DFT results

With r2SCAN ΔSCF on r2SCAN+rVV10 geometries, we obtain for a C atom (bonded to 3 H and N; one of 6 alike) of intact adsorbed SiH(NMe2)3 on pristine ($\bar{1}$11) facet of m-HfO$_{2}$ (adsorbed at an areal density of 0.76/nm²) (remark: not checked against measurements) a core-level C 1s binding-energy shift (relative to C bonded to 3 H and N in gaseous SiH(NMe2)3) of -0.35 eV, an initial-state part of the C 1s shift (relative to C bonded to 3 H and N in gaseous SiH(NMe2)3) of 0.84 eV and a final-state (screening) part of the C 1s shift (relative to C bonded to 3 H and N in gaseous SiH(NMe2)3) of -1.19 eV.